Relaxed structures from a DFT study of the etch step *AsH2 + *AsH → *As + AsH3(g) (AsH3 forming from AsH2 and a neighbouring AsH; once the site has reacted with 3 HBr) on bare InAs(110)

They can include metastable forms and reference structures, such as a clean host or a free molecule. Learned potentials proposed many of the starting structures, and made any amorphous part.

A slab (As30BrHIn30), relaxed in r2SCAN+rVV10 with the first 24 atoms held:
62
Lattice="12.9027 0 0 0 12.1648 0 0 0 22.5" pbc="T T F"
As 2.15 1.718 6.001
As 6.451 1.719 6
As 10.752 1.718 6.001
As 2.151 7.801 6
As 6.451 7.801 6
As 10.752 7.801 6
In 0 0.429 6.723
In 4.301 0.43 6.723
In 8.601 0.43 6.723
In 0 6.512 6.723
In 4.301 6.512 6.723
In 8.602 6.512 6.723
In 2.15 3.001 8.326
In 6.451 3 8.326
In 10.753 3.001 8.326
In 2.151 9.083 8.326
In 6.451 9.083 8.326
In 10.752 9.083 8.326
As 0 4.536 8.421
As 4.301 4.535 8.42
As 8.602 4.535 8.42
As 0 10.617 8.421
As 4.301 10.618 8.421
As 8.602 10.618 8.421
As 6.447 1.521 10.53
As 2.147 1.545 10.558
As 10.76 1.536 10.561
In 0.005 6.06 10.573
In 4.298 6.09 10.566
In 8.601 6.092 10.561
As 2.14 7.629 10.56
As 6.449 7.646 10.581
As 10.766 7.623 10.553
In 0.007 12.146 10.578
In 4.281 12.154 10.575
In 8.612 12.158 10.561
In 6.431 3.081 12.658
As 0.026 4.508 12.706
As 8.618 4.534 12.702
As 4.273 4.566 12.73
As 0.014 10.624 12.736
As 4.284 10.65 12.714
As 8.606 10.568 12.675
In 2.176 2.948 12.816
In 10.768 3 12.78
In 2.172 9.076 12.798
In 6.4 9.085 12.84
In 10.781 9.064 12.788
In 8.804 0.326 14.384
In 0.025 0.436 14.444
In 0.003 6.499 14.386
In 4.289 6.548 14.444
In 8.593 6.523 14.386
As 6.406 1.363 14.686
In 4.036 0.023 14.835
As 2.122 7.813 15.137
As 10.755 7.787 15.111
As 2.126 1.768 15.171
As 10.784 1.757 15.153
As 6.463 7.806 15.159
H 6.558 2.295 15.866
Br 4.324 10.685 16.844

A slab (As30Br2H2In30), relaxed in r2SCAN+rVV10 with the first 24 atoms held:
64
Lattice="12.9027 0 0 0 12.1648 0 0 0 22.5" pbc="T T F"
As 2.15 1.718 6.001
As 6.451 1.719 6
As 10.752 1.718 6.001
As 2.151 7.801 6
As 6.451 7.801 6
As 10.752 7.801 6
In 0 0.429 6.723
In 4.301 0.43 6.723
In 8.601 0.43 6.723
In 0 6.512 6.723
In 4.301 6.512 6.723
In 8.602 6.512 6.723
In 2.15 3.001 8.326
In 6.451 3 8.326
In 10.753 3.001 8.326
In 2.151 9.083 8.326
In 6.451 9.083 8.326
In 10.752 9.083 8.326
As 0 4.536 8.421
As 4.301 4.535 8.42
As 8.602 4.535 8.42
As 0 10.617 8.421
As 4.301 10.618 8.421
As 8.602 10.618 8.421
As 6.45 1.516 10.536
As 10.772 1.527 10.548
As 10.769 7.603 10.532
In 8.626 0.006 10.561
As 2.148 1.534 10.553
In 0.01 6.048 10.575
In 4.288 6.106 10.555
In 8.595 6.089 10.566
As 2.128 7.635 10.558
As 6.449 7.653 10.592
In 0.014 12.13 10.586
In 4.281 12.145 10.586
In 6.472 3.155 12.594
As 0.003 4.483 12.696
As 4.264 4.562 12.698
As 8.66 4.562 12.731
As 4.281 10.629 12.722
As 8.584 10.582 12.652
In 2.164 2.948 12.798
In 10.754 2.942 12.783
In 10.751 9.035 12.755
In 2.154 9.066 12.806
As 12.894 10.622 12.755
In 6.407 9.066 12.883
In 0.029 0.457 14.45
In -0.001 6.479 14.367
In 4.284 6.528 14.429
In 8.592 6.552 14.439
As 6.05 1.655 14.772
In 9.289 11.896 14.756
In 3.923 12.108 14.859
As 2.116 7.786 15.131
As 10.777 7.803 15.104
As 2.113 1.783 15.166
As 10.787 1.762 15.161
As 6.432 7.789 15.201
H 7.347 1.096 15.324
H 5.869 2.674 15.87
Br 8.539 10.694 16.814
Br 4.243 10.635 16.867

A slab (As30Br2H2In30), relaxed in r2SCAN+rVV10 with the first 24 atoms held:
64
Lattice="12.9027 0 0 0 12.1648 0 0 0 22.5" pbc="T T F"
As 2.15 1.718 6.001
As 6.451 1.719 6
As 10.752 1.718 6.001
As 2.151 7.801 6
As 6.451 7.801 6
As 10.752 7.801 6
In 0 0.429 6.723
In 4.301 0.43 6.723
In 8.601 0.43 6.723
In 0 6.512 6.723
In 4.301 6.512 6.723
In 8.602 6.512 6.723
In 2.15 3.001 8.326
In 6.451 3 8.326
In 10.753 3.001 8.326
In 2.151 9.083 8.326
In 6.451 9.083 8.326
In 10.752 9.083 8.326
As 0 4.536 8.421
As 4.301 4.535 8.42
As 8.602 4.535 8.42
As 0 10.617 8.421
As 4.301 10.618 8.421
As 8.602 10.618 8.421
As 6.447 1.52 10.54
As 10.768 1.527 10.547
As 10.777 7.589 10.521
In 8.622 0.002 10.567
As 2.147 1.537 10.555
In 0.016 6.041 10.575
In 4.287 6.109 10.554
In 8.592 6.092 10.565
As 2.127 7.637 10.558
As 6.445 7.656 10.593
In 0.013 12.132 10.586
In 4.278 12.147 10.585
In 6.456 3.182 12.588
As 8.627 10.542 12.633
As 12.897 4.481 12.698
As 4.25 4.576 12.706
As 8.654 4.572 12.735
In 10.785 9.009 12.744
As 4.281 10.641 12.73
In 2.158 2.949 12.802
In 10.742 2.941 12.781
In 2.159 9.069 12.805
As 12.901 10.628 12.757
In 6.417 9.08 12.881
H 7.126 0.404 14.251
In 0.003 6.474 14.372
In 4.285 6.545 14.434
In 8.593 6.565 14.44
In 0.003 0.464 14.456
As 6.126 1.48 14.631
In 9.275 11.884 14.751
In 3.87 12.114 14.873
As 2.112 7.794 15.133
As 10.785 7.805 15.107
As 2.08 1.798 15.176
As 10.756 1.761 15.159
As 6.434 7.804 15.202
H 6.813 1.932 15.895
Br 8.465 10.739 16.817
Br 4.2 10.64 16.878

A slab (As30Br2H2In30), relaxed in r2SCAN+rVV10 with the first 24 atoms held:
64
Lattice="12.9027 0 0 0 12.1648 0 0 0 22.5" pbc="T T F"
As 2.15 1.718 6.001
As 6.451 1.719 6
As 10.752 1.718 6.001
As 2.151 7.801 6
As 6.451 7.801 6
As 10.752 7.801 6
In 0 0.429 6.723
In 4.301 0.43 6.723
In 8.601 0.43 6.723
In 0 6.512 6.723
In 4.301 6.512 6.723
In 8.602 6.512 6.723
In 2.15 3.001 8.326
In 6.451 3 8.326
In 10.753 3.001 8.326
In 2.151 9.083 8.326
In 6.451 9.083 8.326
In 10.752 9.083 8.326
As 0 4.536 8.421
As 4.301 4.535 8.42
As 8.602 4.535 8.42
As 0 10.617 8.421
As 4.301 10.618 8.421
As 8.602 10.618 8.421
As 2.137 1.507 10.519
As 6.437 1.477 10.522
In 4.311 6.144 10.523
In 8.621 6.127 10.548
As 2.118 7.616 10.539
As 10.758 1.531 10.566
In 12.898 6.036 10.579
As 10.79 7.635 10.551
As 6.461 7.691 10.607
In 4.251 12.105 10.64
In 8.621 12.143 10.573
In 12.892 12.121 10.586
In 6.477 3.231 12.476
As 4.274 4.569 12.625
In 2.218 2.906 12.745
As 0.057 4.472 12.704
As 8.705 4.56 12.677
As 8.599 10.514 12.678
In 10.814 2.946 12.817
In 2.096 9.025 12.787
In 10.832 9.064 12.794
As 4.188 10.636 12.846
As 0.012 10.689 12.765
In 6.34 9.089 12.92
H 5.677 0.457 14.197
In 9.024 0.199 14.403
In 0.029 6.45 14.4
In 4.329 6.466 14.398
In 8.634 6.532 14.385
As 6.706 1.509 14.506
In 0.084 0.37 14.7
As 2.167 1.921 15.132
As 2.179 7.719 15.114
As 10.801 7.779 15.117
In 3.403 11.815 15.147
As 10.827 1.764 15.23
As 6.471 7.733 15.188
H 6.251 1.924 15.874
Br 1.109 10.799 16.484
Br 5.112 11.052 16.839

A slab (As30Br2H2In30), relaxed in r2SCAN+rVV10 with the first 24 atoms held:
64
Lattice="12.9027 0 0 0 12.1648 0 0 0 25" pbc="T T F"
As 2.15 1.718 6.001
As 6.451 1.719 6
As 10.752 1.718 6.001
As 2.151 7.801 6
As 6.451 7.801 6
As 10.752 7.801 6
In 0 0.429 6.724
In 4.301 0.43 6.723
In 8.601 0.43 6.723
In 0 6.512 6.723
In 4.301 6.512 6.723
In 8.602 6.512 6.723
In 2.15 3.001 8.326
In 6.451 3 8.326
In 10.753 3.001 8.326
In 2.151 9.083 8.326
In 6.451 9.083 8.326
In 10.752 9.083 8.326
As 0 4.536 8.421
As 4.301 4.535 8.42
As 8.602 4.535 8.42
As 0 10.617 8.421
As 4.301 10.618 8.421
As 8.602 10.618 8.421
As 6.453 1.515 10.536
As 10.773 1.525 10.547
As 10.771 7.602 10.531
In 8.627 0.004 10.563
As 2.148 1.533 10.552
In 0.011 6.043 10.579
In 4.292 6.109 10.555
In 8.594 6.091 10.564
As 2.128 7.634 10.557
As 6.449 7.656 10.595
In 0.015 12.128 10.587
In 4.282 12.147 10.584
In 6.468 3.155 12.594
As 0.004 4.48 12.698
As 4.262 4.564 12.699
As 8.659 4.559 12.727
As 4.282 10.627 12.717
As 8.583 10.579 12.652
In 2.166 2.946 12.798
In 10.754 2.939 12.781
In 10.754 9.035 12.753
In 2.154 9.064 12.805
As 12.896 10.62 12.755
In 6.408 9.064 12.889
In 0.028 0.457 14.448
In 4.278 6.528 14.431
In 8.589 6.549 14.432
In 12.896 6.479 14.365
As 6.048 1.648 14.767
In 9.29 11.895 14.754
In 3.919 12.103 14.854
As 2.111 7.787 15.132
As 10.772 7.802 15.103
As 2.112 1.781 15.166
As 10.787 1.762 15.161
As 6.432 7.787 15.204
H 7.345 1.082 15.314
H 5.864 2.657 15.872
Br 8.534 10.695 16.81
Br 4.236 10.626 16.856

A slab (As30Br3H3In30), relaxed in r2SCAN+rVV10 with the first 24 atoms held:
66
Lattice="12.9027 0 0 0 12.1648 0 0 0 25" pbc="T T F"
As 2.15 1.718 6.001
As 6.451 1.719 6
As 10.752 1.718 6.001
As 2.151 7.801 6
As 6.451 7.801 6
As 10.752 7.801 6
In 0 0.429 6.724
In 4.301 0.43 6.723
In 8.601 0.43 6.723
In 0 6.512 6.723
In 4.301 6.512 6.723
In 8.602 6.512 6.723
In 2.15 3.001 8.326
In 6.451 3 8.326
In 10.753 3.001 8.326
In 2.151 9.083 8.326
In 6.451 9.083 8.326
In 10.752 9.083 8.326
As 0 4.536 8.421
As 4.301 4.535 8.42
As 8.602 4.535 8.42
As 0 10.617 8.421
As 4.301 10.618 8.421
As 8.602 10.618 8.421
As 2.144 1.512 10.529
As 6.457 1.504 10.535
As 10.771 1.53 10.546
In 4.289 6.126 10.542
As 10.758 7.606 10.534
In 8.605 6.073 10.568
In 12.901 6.056 10.579
As 2.124 7.643 10.569
As 6.465 7.641 10.576
In 4.294 12.138 10.599
In 12.897 12.123 10.59
In 8.637 12.155 10.576
In 2.131 3.084 12.638
In 6.472 3.165 12.566
As 8.677 4.532 12.719
As 12.849 4.527 12.738
As 4.279 4.588 12.693
As 4.301 10.574 12.715
As 8.601 10.591 12.682
As 12.882 10.645 12.737
In 10.762 2.872 12.818
In 10.775 9.04 12.759
In 2.109 9.074 12.829
In 6.45 9.037 12.863
In 8.595 6.523 14.418
In 12.884 6.538 14.421
In 4.271 6.554 14.427
As 2.116 1.42 14.698
As 6.064 1.723 14.809
In 9.263 11.886 14.83
In 12.747 0.074 14.853
In 4.183 11.966 14.914
As 10.732 7.824 15.123
As 10.757 1.765 15.195
As 2.123 7.813 15.168
As 6.442 7.771 15.185
H 7.348 1.334 15.507
H 5.648 2.747 15.833
H 2.155 2.284 15.936
Br 12.804 10.645 16.806
Br 8.27 10.753 16.811
Br 4.242 10.685 17.038

A slab (As29Br3In30), relaxed in r2SCAN+rVV10 with the first 24 atoms held:
62
Lattice="12.9027 0 0 0 12.1648 0 0 0 25" pbc="T T F"
As 2.15 1.718 6.001
As 6.451 1.719 6
As 10.752 1.718 6.001
As 2.151 7.801 6
As 6.451 7.801 6
As 10.752 7.801 6
In 0 0.429 6.724
In 4.301 0.43 6.723
In 8.601 0.43 6.723
In 0 6.512 6.723
In 4.301 6.512 6.723
In 8.602 6.512 6.723
In 2.15 3.001 8.326
In 6.451 3 8.326
In 10.753 3.001 8.326
In 2.151 9.083 8.326
In 6.451 9.083 8.326
In 10.752 9.083 8.326
As 0 4.536 8.421
As 4.301 4.535 8.42
As 8.602 4.535 8.42
As 0 10.617 8.421
As 4.301 10.618 8.421
As 8.602 10.618 8.421
As 2.128 1.541 10.55
As 6.44 1.477 10.507
As 10.771 1.539 10.56
In 0.006 6.057 10.579
In 4.287 6.093 10.569
In 8.617 6.109 10.555
As 2.135 7.636 10.566
As 6.448 7.648 10.585
As 10.776 7.636 10.563
In 0.002 12.124 10.59
In 4.244 12.144 10.58
In 8.636 12.158 10.559
In 6.457 3.212 12.455
As 0.048 4.527 12.733
As 4.239 4.534 12.72
As 8.676 4.536 12.686
As 8.59 10.528 12.657
As 4.257 10.627 12.711
In 2.141 2.885 12.832
In 10.823 2.978 12.793
In 2.094 9.086 12.809
In 10.835 9.07 12.816
As -0.001 10.708 12.774
In 6.365 9.055 12.873
In 9.072 0.229 14.326
In 0.012 6.52 14.436
In 4.287 6.519 14.432
In 8.608 6.51 14.393
Br 6.56 1.501 14.629
In 3.867 12.098 14.838
In 0.027 0.218 14.866
As 10.747 7.79 15.137
As 2.137 1.796 15.203
As 10.807 1.832 15.189
As 2.153 7.82 15.15
As 6.46 7.759 15.169
Br 12.857 10.669 16.739
Br 4.849 10.881 16.789

A slab (As29Br3In30), relaxed in r2SCAN+rVV10 with the first 24 atoms held:
62
Lattice="12.9027 0 0 0 12.1648 0 0 0 25" pbc="T T F"
As 2.15 1.718 6.001
As 6.451 1.719 6
As 10.752 1.718 6.001
As 2.151 7.801 6
As 6.451 7.801 6
As 10.752 7.801 6
In 0 0.429 6.724
In 4.301 0.43 6.723
In 8.601 0.43 6.723
In 0 6.512 6.723
In 4.301 6.512 6.723
In 8.602 6.512 6.723
In 2.15 3.001 8.326
In 6.451 3 8.326
In 10.753 3.001 8.326
In 2.151 9.083 8.326
In 6.451 9.083 8.326
In 10.752 9.083 8.326
As 0 4.536 8.421
As 4.301 4.535 8.42
As 8.602 4.535 8.42
As 0 10.617 8.421
As 4.301 10.618 8.421
As 8.602 10.618 8.421
As 6.444 1.457 10.502
As 10.769 1.5 10.518
In 0.035 6.089 10.548
In 8.58 6.133 10.532
As 2.142 1.528 10.559
In 4.288 6.093 10.579
As 10.774 7.623 10.551
As 2.152 7.664 10.573
As 6.435 7.682 10.604
In 0.018 12.111 10.6
In 4.258 12.127 10.58
In 8.633 12.123 10.61
In 6.395 3.131 12.496
In 10.76 3.047 12.641
As 0.048 4.501 12.636
As 8.584 4.523 12.614
As 4.216 4.532 12.735
As 4.286 10.625 12.722
In 2.132 2.877 12.843
In 10.815 9.011 12.821
In 2.118 9.099 12.832
As 8.639 10.56 12.766
As 12.887 10.688 12.801
In 6.409 9.069 12.921
In 0.007 6.429 14.375
In 8.573 6.429 14.371
In 4.28 6.519 14.449
In 9.498 12.157 14.609
In 12.852 0.397 14.721
Br 6.449 1.49 14.655
In 3.996 0 14.813
As 10.826 2.101 15.055
As 10.738 7.655 15.105
As 2.107 7.776 15.139
As 2.142 1.756 15.235
As 6.467 7.725 15.194
Br 11.274 10.922 16.366
Br 4.765 10.841 16.803

A slab (As29Br3In30), relaxed in r2SCAN+rVV10 with the first 24 atoms held:
62
Lattice="12.9027 0 0 0 12.1648 0 0 0 25" pbc="T T F"
As 2.15 1.718 6.001
As 6.451 1.719 6
As 10.752 1.718 6.001
As 2.15 7.801 6
As 6.451 7.801 6
As 10.752 7.801 6
In 0 0.429 6.724
In 4.301 0.43 6.723
In 8.601 0.43 6.723
In 0 6.512 6.722
In 4.301 6.512 6.723
In 8.602 6.512 6.723
In 2.15 3.001 8.326
In 6.451 3 8.326
In 10.753 3.001 8.326
In 2.151 9.083 8.326
In 6.451 9.083 8.326
In 10.752 9.083 8.326
As 0 4.536 8.421
As 4.301 4.535 8.42
As 8.602 4.535 8.42
As 0 10.617 8.421
As 4.301 10.618 8.421
As 8.602 10.618 8.421
As 2.137 1.536 10.548
As 6.455 1.488 10.512
As 10.768 1.534 10.547
In 0.001 6.058 10.573
In 4.301 6.093 10.569
In 8.604 6.094 10.567
As 2.138 7.628 10.556
As 10.767 7.629 10.556
As 6.452 7.653 10.594
In 0.002 12.126 10.592
In 8.64 12.147 10.574
In 4.267 12.151 10.572
In 6.447 3.169 12.508
As 0 4.5 12.693
As 8.646 4.548 12.731
As 4.255 4.557 12.738
As 4.302 10.615 12.683
As 8.602 10.613 12.687
In 10.759 2.947 12.786
In 2.147 2.951 12.787
In 2.156 9.065 12.797
In 10.751 9.067 12.796
As 0.003 10.632 12.768
In 6.451 9.08 12.874
In 8.592 6.538 14.44
In 12.897 6.489 14.375
In 0.004 0.467 14.469
In 4.304 6.544 14.452
Br 6.453 1.494 14.688
In 3.912 12.118 14.771
In 9 12.116 14.773
As 2.122 7.797 15.127
As 10.769 7.793 15.124
As 2.138 1.792 15.157
As 10.771 1.793 15.157
As 6.453 7.814 15.199
Br 4.43 10.78 16.816
Br 8.477 10.782 16.82

A slab (As29Br3In30), relaxed in r2SCAN+rVV10 with the first 24 atoms held:
62
Lattice="12.9027 0 0 0 12.1648 0 0 0 25" pbc="T T F"
As 2.15 1.718 6.001
As 6.451 1.719 6
As 10.752 1.718 6.001
As 2.151 7.801 6
As 6.451 7.801 6
As 10.752 7.801 6
In 0 0.429 6.724
In 4.301 0.43 6.723
In 8.601 0.43 6.723
In 0 6.512 6.723
In 4.301 6.512 6.723
In 8.602 6.512 6.723
In 2.15 3.001 8.326
In 6.451 3 8.326
In 10.753 3.001 8.326
In 2.151 9.083 8.326
In 6.451 9.083 8.326
In 10.752 9.083 8.326
As 0 4.536 8.421
As 4.301 4.535 8.42
As 8.602 4.535 8.42
As 0 10.617 8.421
As 4.301 10.618 8.421
As 8.602 10.618 8.421
As 6.451 1.488 10.513
As 2.136 1.535 10.55
As 10.766 1.535 10.55
In 0 6.064 10.569
In 4.297 6.093 10.568
In 8.605 6.094 10.568
As 2.137 7.629 10.558
As 6.451 7.648 10.59
As 10.766 7.63 10.559
In 0 12.128 10.59
In 8.638 12.149 10.573
In 4.264 12.15 10.572
In 6.451 3.171 12.509
As 0 4.502 12.689
As 4.256 4.554 12.736
As 8.646 4.554 12.734
As 4.3 10.613 12.683
As 8.601 10.614 12.684
In 2.146 2.953 12.788
In 10.757 2.953 12.788
In 2.152 9.068 12.801
In 10.749 9.069 12.801
As -0.001 10.635 12.768
In 6.451 9.079 12.868
In 4.307 6.546 14.448
In 8.594 6.544 14.445
In 12.901 6.485 14.375
In -0.001 0.471 14.47
Br 6.452 1.483 14.682
In 3.906 12.117 14.769
In 8.994 12.12 14.769
As 2.125 7.793 15.127
As 10.775 7.792 15.127
As 2.135 1.796 15.159
As 10.766 1.797 15.158
As 6.452 7.816 15.197
Br 4.426 10.778 16.812
Br 8.48 10.779 16.813

A slab (As29Br3In30), relaxed in r2SCAN+rVV10 with the first 24 atoms held:
62
Lattice="12.9027 0 0 0 12.1648 0 0 0 25" pbc="T T F"
As 2.15 1.718 6.001
As 6.451 1.719 6
As 10.752 1.718 6.001
As 2.151 7.801 6
As 6.451 7.801 6
As 10.752 7.801 6
In 0 0.429 6.724
In 4.301 0.43 6.723
In 8.601 0.43 6.723
In 0 6.512 6.723
In 4.301 6.512 6.723
In 8.602 6.512 6.723
In 2.15 3.001 8.326
In 6.451 3 8.326
In 10.753 3.001 8.326
In 2.151 9.083 8.326
In 6.451 9.083 8.326
In 10.752 9.083 8.326
As 0 4.536 8.421
As 4.301 4.535 8.42
As 8.602 4.535 8.42
As 0 10.617 8.421
As 4.301 10.618 8.421
As 8.602 10.618 8.421
As 2.128 1.541 10.55
As 6.44 1.477 10.507
As 10.771 1.539 10.56
In 0.006 6.057 10.579
In 4.286 6.093 10.569
In 8.617 6.109 10.555
As 2.134 7.636 10.566
As 6.448 7.648 10.585
As 10.776 7.636 10.563
In 0.002 12.124 10.59
In 4.244 12.144 10.58
In 8.636 12.158 10.559
In 6.457 3.213 12.455
As 0.048 4.527 12.733
As 4.239 4.534 12.72
As 8.676 4.537 12.686
As 8.59 10.528 12.657
As 4.257 10.627 12.711
In 2.141 2.885 12.832
In 10.823 2.978 12.793
In 2.094 9.087 12.809
In 10.836 9.07 12.816
As -0.001 10.708 12.774
In 6.365 9.055 12.873
In 9.072 0.229 14.326
In 0.012 6.52 14.435
In 4.287 6.52 14.432
In 8.608 6.51 14.393
Br 6.56 1.501 14.628
In 3.866 12.098 14.838
In 0.028 0.218 14.866
As 10.747 7.791 15.137
As 2.138 1.796 15.203
As 10.807 1.832 15.189
As 2.153 7.821 15.15
As 6.461 7.759 15.169
Br 12.857 10.669 16.74
Br 4.849 10.881 16.789

A slab (As29Br3In30), relaxed in r2SCAN+rVV10 with the first 24 atoms held:
62
Lattice="12.9027 0 0 0 12.1648 0 0 0 25" pbc="T T F"
As 2.15 1.718 6.001
As 6.451 1.719 6
As 10.752 1.718 6.001
As 2.151 7.801 6
As 6.451 7.801 6
As 10.752 7.801 6
In 0 0.429 6.724
In 4.301 0.43 6.723
In 8.601 0.43 6.723
In 0 6.512 6.723
In 4.301 6.512 6.723
In 8.602 6.512 6.723
In 2.15 3.001 8.326
In 6.451 3 8.326
In 10.753 3.001 8.326
In 2.151 9.083 8.326
In 6.451 9.083 8.326
In 10.752 9.083 8.326
As 0 4.536 8.421
As 4.301 4.535 8.42
As 8.602 4.535 8.42
As 0 10.617 8.421
As 4.301 10.618 8.421
As 8.602 10.618 8.421
As 2.133 1.5 10.518
As 6.458 1.459 10.503
In 4.322 6.132 10.533
In 12.869 6.09 10.547
As 10.759 1.529 10.559
In 8.615 6.091 10.58
As 2.13 7.624 10.552
As 6.467 7.681 10.602
As 10.751 7.663 10.573
In 4.269 12.125 10.609
In 8.644 12.128 10.58
In 12.883 12.111 10.6
In 6.508 3.136 12.496
In 2.142 3.048 12.642
As 4.319 4.525 12.616
As 12.854 4.501 12.635
As 8.687 4.534 12.738
As 8.618 10.624 12.721
In 10.771 2.876 12.844
In 2.085 9.011 12.823
In 10.785 9.098 12.833
As 4.262 10.559 12.763
As 0.015 10.689 12.8
In 6.493 9.07 12.917
In 4.329 6.432 14.373
In 12.894 6.427 14.375
In 8.621 6.524 14.452
Br 6.453 1.485 14.647
In 3.411 12.163 14.603
In 0.055 0.394 14.723
In 8.914 12.163 14.812
As 2.078 2.102 15.056
As 2.162 7.654 15.106
As 10.797 7.777 15.141
As 10.765 1.756 15.237
As 6.434 7.731 15.194
Br 1.629 10.921 16.363
Br 8.157 10.829 16.8
